## C8N4S6 (space group P-1)
r2SCAN+D4 results
volume per atom: 17.5 Å³/atom

## ThZnAsN (space group P4/nmm)
HSE06 results
calculated E_g (direct): 1.00 eV

## Mg2CdP2 (space group P3m1)
PBE results
volume per atom: 20.3 Å³/atom

## NaZr2TiF11 (space group C2/m)
r2SCAN results
maximum atomic magnetic moment μ_max: 1.32 μB

## Li3BiN2 (space group Cm)
r2SCAN results
magnetic moment per atom: 0.00 Bohr magnetons per atom

## TlLaOSe (space group R-3m)
r2SCAN results
ρ: 7.10 g/cm^3
E_hull (compound itself excluded from the hull): 7 meV/atom
atomisation energy per atom: 5.13 eV/atom

## Nd2CrN2S (space group Pmmn)
r2SCAN results
volume per atom: 16.8 Å³/atom

## CsCu3NiF12 (space group R-3m)
r2SCAN results
volume per atom: 15.1 Å³/atom

## K2ZrF6 (space group C2/c)
r2SCAN results
ρ: 3.64 g/cm^3
E_hull (compound itself excluded from the hull): -12 meV/atom
atomisation energy per atom: 5.10 eV/atom
lab value: density 3.48 g/cm³ (298 K)

## ThTaN3 (space group Imma)
r2SCAN results
volume per atom: 13.1 Å³/atom

## Mn2GeO4 (space group Fd-3m)
r2SCAN+U results
ρ: 5.22 g/cm^3
lab value: Mn2GeO4 (δ, Sr2PbO4 type, Pbam): density 5.68 g/cm³ (X-ray density)

## Rb2IrCl6 (space group Fm-3m)
r2SCAN+rVV10 results
volume per atom: 25.9 Å³/atom

## BaIr3ZnAl4 (space group Cmcm)
PBEsol results
E_form: -0.57 eV/atom

## FeF4 (space group P21/c), double counting: following, kelvin: 600
PBEsol+DMFT at 600 K, paramagnetic results
gap in the paramagnetic DMFT spectral function: 1.2 eV
largest screened local moment along one axis from paramagnetic DMFT: 3.9 μB
largest instantaneous local magnetic moment along one axis from DMFT: 3.99 μB

## AgBaYTe3 (space group Cmcm)
HSE06 results
calculated E_g (direct): 1.70 eV

## NaFeF4 (space group Fdd2)
r2SCAN+U results
ρ: 3.46 g/cm^3
lab value: NaFeF4 (NaNbO2F2 type, P21/c): density 3.28 g/cm³ (single crystal, measured density)

## Li5Cr3O8 (space group P1), gap: HSE06, wavelength: 589, thickness: 500
r2SCAN+U with independent particles and HSE06's gap, where absorption reaches 1 per μm results
photon energy at which the absorption coefficient reaches 1 μm⁻¹: 1.83 eV

## Ce2FeAl6 (space group Fm-3m)
r2SCAN results
calculated band-gap energy: 0.00 eV

## NaFePdF6 (space group R3)
r2SCAN+U results
calculated E_g (direct): 2.43 eV

## ZrPdSb (space group Pnma)
r2SCAN results
modulus of elasticity in shear: 34 GPa
elastic modulus (E): 95 GPa

## Ni2TiTcO6 (space group R-3), transition: Néel
PBE linear response results
Curie-Weiss temperature from linear response: -709 K

## Mn2CoSb (space group Imm2)
r2SCAN results
ρ: 7.96 g/cm^3
atomisation energy per atom: 3.43 eV/atom
electronic density of states at the Fermi level N(E_F): 0.57 per eV per atom

## K2Ti5O8N2 (space group Cm)
r2SCAN+rVV10 results
E_form: -2.81 eV/atom

## ScTi4S5 (space group P-6m2)
r2SCAN results
modulus of elasticity in shear: 98 GPa
elastic modulus (E): 237 GPa

## Li2Au4S3 (space group I-42m)
r2SCAN results
magnetic moment per atom: 0.00 Bohr magnetons per atom

## Fe4B6O13 (space group I-42m)
r2SCAN+U results
E_form: -2.29 eV/atom

## Pt3Si2S6 (space group R-3m)
r2SCAN+rVV10 results
volume per atom: 27.4 Å³/atom

## LaGaAl (space group I41md)
r2SCAN results
ρ: 5.31 g/cm^3
E_hull (compound itself excluded from the hull): 17 meV/atom
atomisation energy per atom: 4.13 eV/atom
electronic density of states at the Fermi level N(E_F): 0.61 per eV per atom

## TlBiSbTe2 (space group R-3m)
r2SCAN+rVV10 results
ρ: 7.86 g/cm^3
E_hull (compound itself excluded from the hull): 53 meV/atom
atomisation energy per atom: 2.76 eV/atom

## Hf3Rh3BiSb2 (space group P3m1)
HSE06 results
calculated E_g (direct): 1.67 eV

## CuSi2P3 (space group Cmc21)
HSE06 with spin-orbit coupling results
calculated band-gap energy: 0.00 eV

## FeCuP (space group P4/nmm)
r2SCAN results
magnetic moment per atom: 0.00 Bohr magnetons per atom